compound	space group	case	theory	remark	ionization energy [eV]
(1 0 1)-oriented tetragonal Ca$_4$InSb surface	P4/mmm	film thickness 8.6 Å	HSE06 hybrid DFT	doubtful: this k-mesh is coarse for a metal	2.56